crystal & symmetry & case & method & remark & result \\
\hline
Ba2ZnSi2O7 & C2/c & (110) surface & r2SCAN+rVV10 & about 2.8 eV less on a face of like energy & CBM depth below vacuum (semi-local functional) 2.04 eV; VBM depth below vacuum (semi-local functional) 6.79 eV \\
Rb3Ca2F7 & I4/mmm & - & HSE06 & - & calculated E$_{gap}$ 8.2 eV \\
WNiP2 & P63/mmc & - & r²SCAN & - & formation enthalpy -0.5 eV atom⁻¹ \\
CaGe$_2$Rh$_3$ & P6/mmm, #191 & neutral Rh vacancy & r2SCAN with the RPA's correction & - & rhodium vacancy energy E$_{vac}$ with the random-phase approximation (RPA) correction 1.70 eV \\
AgZnInSe3 & C2221 & - & r²SCAN & - & clamped-ion permittivity ε$_∞$ computed with the r2SCAN functional 7.70 \\
O$_2$RbY & R$\bar{3}$m, #166 & - & r²SCAN & - & net spin moment 0.0 μB/atom \\
ordered Ta$_2$Se$_{0.5}$S$_{0.5}$ & P4mm, #99 & - & rev-vdW-DF2 & - & net spin moment 0.0 μB/atom \\
S$_2$Sc$_2$Te & Immm, #71 & - & r2SCAN+rVV10 & - & mean atomic volume 25 A^3/atom \\
SrICl & Pnma & - & G0W0 with spin-orbit coupling & - & calculated E$_{gap}$ 5.9 eV \\
SrCoRuO5 & P21/c & - & r2SCAN+U & - & formation enthalpy -1.8 eV atom⁻¹ \\
NiAs-type nickel(II) telluride (10$\bar{1}$1) surface & P6$_3$/mmc, #194 & - & r²SCAN & - & molecular CO$_2$ adsorption energy (DFT, r2SCAN) -0.11 eV \\
AlHf$_3$N$_2$ (0001) surface & P6$_3$/mmc, #194 & - & r²SCAN & - & surface formation energy 2.3 J m⁻² \\